{"compound": "Co4HfZrSiGe3", "space_group": "#38", "method": "GGA-PBE", "density of states within about 0.4 eV of the Fermi energy [states/eV per atom]": 0.693, "energy of mixing ΔE_mix (reference states: Co4HfZrSi4 and Co4HfZrGe4, both in space group Cmmm) [meV/atom]": 1.237}
{"compound": "TiNbMoSi6", "space_group": "#3", "system": "neutral titanium vacancy, 36-atom simulation cell", "method": "GGA-PBEsol", "density of states within about 0.4 eV of the Fermi energy [states/eV per atom]": 0.310}
{"compound": "LiCa2Tl", "space_group": "#225", "system": "germanium incorporated on the thallium sublattice, substitution level 1/8", "method": "r²SCAN", "density of states within about 0.4 eV of the Fermi energy [states/eV per atom]": 0.412}
{"compound": "Ta3Nb2N5", "space_group": "Amm2", "method": "r²SCAN", "density of states within about 0.4 eV of the Fermi energy [states/eV per atom]": 0.066}
{"compound": "RhCoAl2", "space_group": "#123", "system": "copper incorporated on the rhodium sublattice, substitution level 1/8", "method": "GGA-PBE", "density of states within about 0.4 eV of the Fermi energy [states/eV per atom]": 0.438, "spin polarisation in the vicinity of the Fermi level [%]": 6.34, "largest atomic spin magnetic moment [Bohr magnetons]": 0.191}
{"compound": "GeSiCSn", "space_group": "#156", "system": "antimony incorporated on the tin sublattice, substitution level 1/9", "method": "GGA-PBE", "density of states within about 0.4 eV of the Fermi energy [states/eV per atom]": 0.137}
{"compound": "Hf2Ti2C3N", "space_group": "R3m", "system": "B substituting for C (site 2 of 3), 16.7% B", "method": "r²SCAN", "density of states within about 0.4 eV of the Fermi energy [states/eV per atom]": 0.208}
{"compound": "PdPt2Co3O6", "space_group": "#12", "method": "GGA-PBEsol", "density of states within about 0.4 eV of the Fermi energy [states/eV per atom]": 0.290}
{"compound": "SnGe3", "space_group": "R3m", "system": "Bi substituting for Ge (next to 1 Ge and 3 Sn), 1 in 21", "method": "GGA-PBE", "density of states within about 0.4 eV of the Fermi energy [states/eV per atom]": 0.143}
{"compound": "rutile MoO2", "space_group": "#136", "method": "revPBE", "density of states within about 0.4 eV of the Fermi energy [states/eV per atom]": 0.388, "spin polarisation in the vicinity of the Fermi level [%]": 57.27, "largest atomic spin magnetic moment [Bohr magnetons]": 1.780}
{"compound": "AgCu5Sn2", "space_group": "#25", "method": "rSCAN", "density of states within about 0.4 eV of the Fermi energy [states/eV per atom]": 0.238}
{"compound": "GaAlNAs", "space_group": "P3m1", "system": "Sb substituting for As, 1 in 9", "method": "GGA-PBEsol", "density of states within about 0.4 eV of the Fermi energy [states/eV per atom]": 0.177}
{"compound": "HfTi3Si8", "space_group": "#5", "system": "zinc incorporated on the silicon sublattice (next to 2 Hf, 6 Si and 4 Ti), substitution level 1/24", "method": "GGA-PBE", "density of states within about 0.4 eV of the Fermi energy [states/eV per atom]": 0.257}
{"compound": "γ-Ta5Si3", "system": "neutral nitrogen interstitial, 32-atom simulation cell", "method": "GGA-PBEsol", "density of states within about 0.4 eV of the Fermi energy [states/eV per atom]": 0.472}
{"compound": "Nb2W2Se5Te3", "space_group": "#156", "system": "neutral niobium vacancy (next to 6 Se), 36-atom simulation cell", "method": "rev-vdW-DF2", "density of states within about 0.4 eV of the Fermi energy [states/eV per atom]": 0.463}
{"compound": "Ge3C", "space_group": "P-4m2", "method": "GGA-PBE", "density of states within about 0.4 eV of the Fermi energy [states/eV per atom]": 0.134}